Q: What does r²SCAN+U give for Li2CoBr4 in P2/m?
A: The nearest neighbours (Co–Br) is 2.62 Å and the nearest neighbours (Li–Br) is 2.72 Å.

Q: What does r2SCAN give for monoclinic CaPdZn in C2/m?
A: The nearest neighbours (Pd–Zn) is 2.55 Å and the nearest neighbours (Ca–Pd) is 3.03 Å.

Task: estimate the r2SCAN result for NbFeRuIr in Pmmm.
Answer: nearest neighbours (Fe–Ir) 2.67 Å and nearest neighbours (Nb–Ru) 2.67 Å

Task: estimate the r2SCAN result for tetragonal LaFeSi in P4/nmm.
Answer: nearest neighbours (Fe–Si) 2.42 Å and nearest neighbours (La–Fe) 3.08 Å

Q: What does r2SCAN give for Na2TiS3 in C2/m?
A: The nearest neighbours (Ti–S) is 2.44 Å and the nearest neighbours (Na–S) is 2.69 Å.

Q: What does r²SCAN+U give for orthorhombic RaSrCu3AmO7 in Pmm2?
A: The nearest neighbours (Cu–O) is 1.85 Å, the nearest neighbours (Am–O) is 2.38 Å, the nearest neighbours (Sr–O) is 2.68 Å and the nearest neighbours (Ra–O) is 2.75 Å.

Q: What does r²SCAN+rVV10 give for cubic CaAgSb in F-43m?
A: The nearest neighbours (Ag–Sb) is 2.93 Å and the nearest neighbours (Ca–Ag) is 2.93 Å.

Task: estimate the r²SCAN+U result for cubic MnNpF6 in Fm-3m.
Answer: nearest neighbours (Mn–F) 2.10 Å and nearest neighbours (Np–F) 2.18 Å